Calculated properties

GaAlIn₄P₃Sb₃ (No. 25) | DFT-PBEsol | density of states within about 0.4 eV of the Fermi level: 0.028 states/eV per atom | shear modulus (Hill average): 28.85 GPa | Young's modulus (Hill average): 73.96 GPa | highest zone-centre vibration of the computed cell: 393.9 cm⁻¹ | energy of mixing from GaAl5P3Sb3 and GaIn5P3Sb3 in the Pmm2 structure: -4.706 meV/atom | Poisson's ratio (Hill average): 0.282
CoZnO2 (Pc) | DFT (r2SCAN) | density of states within about 0.4 eV of the Fermi level: 0.229 states/eV per atom | largest spin moment on one atom: 2.329 μB
Sc14HfTi (Amm2), neutral C interstitial, 32-atom cell | hybrid DFT (HSE06) | density of states within about 0.4 eV of the Fermi level: 1.177 states/eV per atom
NiAl₇ (No. 225), Co(Ni), 1 of 4 replaced | DFT-PBEsol (remark: doubtful) | density of states within about 0.4 eV of the Fermi level: 0.449 states/eV per atom
2H-TaSe2 (P63/mmc), Pb substituting for Ta, 25% Pb | rVV10 | density of states within about 0.4 eV of the Fermi level: 0.737 states/eV per atom
Ba2MgZn3Si4 (P-4m2), Pb substituting for Si (site 1 of 3), 25% Pb | DFT-PBEsol | density of states within about 0.4 eV of the Fermi level: 0.210 states/eV per atom
Au₅Cu₃ (No. 123), Ag(Cu) (site 1 of 2), 16.7% Ag-doped | optB88-vdW | density of states within about 0.4 eV of the Fermi level: 0.289 states/eV per atom
CoAg₂Cu (No. 8), Au(Cu), 1 of 9 replaced | DFT-PBEsol | density of states within about 0.4 eV of the Fermi level: 0.702 states/eV per atom | spin polarisation near the Fermi level: -58.41 % | net spin moment of the cell: 15.03 μB | largest spin moment on one atom: 1.758 μB
MgLaSc₂Pd₄ (No. 166), Ti(Sc), 1 of 8 replaced | HISS | density of states within about 0.4 eV of the Fermi level: 0.539 states/eV per atom
V2ZnHg3Ga2 (Fmmm) | r2SCAN+SOC | density of states within about 0.4 eV of the Fermi level: 0.508 states/eV per atom | energy of mixing from VZn2Ga and VHg2Ga in the P4/mmm structure: 26.83 meV/atom
Ta₂CSe₂ (No. 12) | r2SCAN+D3(BJ) | density of states within about 0.4 eV of the Fermi level: 0.216 states/eV per atom
Cu2Al3 (P-3m1), Zn substituting for Cu, 1 in 12 | v2-sregTM | density of states within about 0.4 eV of the Fermi level: 0.276 states/eV per atom
LiCo2O4 (Fd-3m), neutral Co-on-Li antisite, 28-atom cell | DFT (LDA) | density of states within about 0.4 eV of the Fermi level: 0.800 states/eV per atom | spin polarisation near the Fermi level: -34.95 % | net spin moment of the cell: 5.789 μB | largest spin moment on one atom: 2.360 μB
Ti₃Mo₂Pt (No. 123), neutral Hᵢ, calculated in a cell of 24 atoms | OFR2 | density of states within about 0.4 eV of the Fermi level: 0.911 states/eV per atom
L12 ZrAl₃ | DFT-PBEsol | density of states within about 0.4 eV of the Fermi level: 0.451 states/eV per atom
In5S8 (I-4m2), Cd substituting for In (4-fold site), 1 in 10 | DFT (LDA) | density of states within about 0.4 eV of the Fermi level: 0.773 states/eV per atom
Mg₂ZrRh (No. 216) | vdW-DF2 | density of states within about 0.4 eV of the Fermi level: 0.866 states/eV per atom
NbMo₂ReS₈ (No. 25), neutral Moᵢ, calculated in a cell of 24 atoms | optB88-vdW (remark: doubtful: the cells may differ in a second way, such as a distortion that only some of them made, so their differences needn't come from the stated change) | density of states within about 0.4 eV of the Fermi level: 0.348 states/eV per atom
Sc₃AgIn₂ (No. 164) | DFT (LDA) | density of states within about 0.4 eV of the Fermi level: 0.861 states/eV per atom
W3ReS7Se (P3m1), Te substituting for S (site 7 of 7), 1 in 21 | HISS | density of states within about 0.4 eV of the Fermi level: 0.152 states/eV per atom
ZrTi₂V₃C₆ (No. 2) | MGGAC | density of states within about 0.4 eV of the Fermi level: 0.389 states/eV per atom
Nb₆RuIn (No. 200) | hybrid DFT (HSE06) | density of states within about 0.4 eV of the Fermi level: 0.567 states/eV per atom
CoPt₉Sn₂ (No. 123), neutral Co(Sn), calculated in a cell of 24 atoms | DFT (r2SCAN) (remark: not the ground state) | density of states within about 0.4 eV of the Fermi level: 0.661 states/eV per atom | spin polarisation near the Fermi level: -10.06 % | largest spin moment on one atom: 2.461 μB
Ba₄PdAg₃ (No. 25) | hybrid DFT (HSE06) | density of states within about 0.4 eV of the Fermi level: 0.595 states/eV per atom